DFT results

| Crystal | Space group | System | Theory | λ_ep |
|---|---|---|---|---|
| Cu4Ga3Ge | R3 | - | linear response in r²SCAN | 0.72 |
| Pd4BH2 | Cmmm | - | linear response in r²SCAN | 0.38 |
| Pt3Al5Ge | P3m1 | - | linear response in r²SCAN | 0.45 |
| MgNbB4 | P6/mmm | - | linear response in PBEsol | 0.50 |
| CaBe2Zn9 | I41/amd | - | linear response in r²SCAN | 0.24 |
| CaGa2Al2Ti5N10 | P3m1 | spin-orbit: if heavy | linear response in r²SCAN | 1.03 |
| BeB2 | Cmcm | - | linear response in r²SCAN | 0.22 |
| YZr2N3 | I4/mmm | - | linear response in r²SCAN | 0.70 |
| RhGa5 | I4/mcm | - | linear response in PBEsol | 0.69 |
| BaMg3Zn2 | P6/mmm | spin-orbit: if heavy | linear response in r²SCAN | 0.54 |
| Hf5Si3 | I4/mcm | - | linear response in PBEsol | 0.58 |
| PaZr5N6 | C2/m | - | linear response in r²SCAN | 0.66 |
| hexagonal VB2 | - | spin-orbit: if heavy | linear response in r²SCAN | 0.32 |
| Sc3ZrN4 | Pm-3m | spin-orbit: if heavy | linear response in r²SCAN | 0.27 |
| Hf2Nb9Tc | P4/mmm | - | linear response in PBEsol | 1.24 |
| Ti3NbC4 | I4/mmm | - | linear response in PBEsol | 0.40 |
| Zr2BSe | R-3m | spin-orbit: if heavy | linear response in r²SCAN | 0.36 |
| LiInGa2 | P4/mmm | spin-orbit: if heavy | linear response in r²SCAN | 0.89 |
| Ti4MoN2 | I4/mmm | spin-orbit: if heavy | linear response in r²SCAN | 0.73 |
| Ti2V3C5 | R-3m | - | linear response in r²SCAN | 0.66 |
| In2GaS4 | Fd-3m | spin-orbit: if heavy | linear response in r²SCAN | 0.73 |
| MgAl3 | P3m1 | - | linear response in r²SCAN | 0.50 |
| SrCa3Al2Si6 | P-3m1 | - | linear response in r²SCAN | 0.63 |
| Ti3Ru3AsP2 | P-6 | - | linear response in r²SCAN | 1.27 |
| YScZr2N4 | R-3m | spin-orbit: if heavy | linear response in r²SCAN | 0.47 |
| Zr6N5 | C2/m | - | linear response in r²SCAN | 0.58 |
| Mo3C2 | C2/m | - | linear response in PBEsol | 1.05 |
| TiNb2 | P-3m1 | - | linear response in r²SCAN | 1.12 |
| TiAl7 | P4/mmm | spin-orbit: if heavy | linear response in r²SCAN | 0.60 |
| ScZr3MoTc7 | P3m1 | spin-orbit: if heavy | linear response in r²SCAN | 1.49 |
| Ag3Ga2Al4 | P-3m1 | spin-orbit: if heavy | linear response in r²SCAN | 0.45 |
| Mo2B | I4/m | spin-orbit: if heavy | linear response in r²SCAN | 0.74 |